Simulation summary

When a freestanding sheet of W₂SSe₃ (uniaxial strain of +2% in the sheet plane, transverse to the shortest primitive vector) is calculated with HSE06@PBE, the computed band gap is 2.0 eV.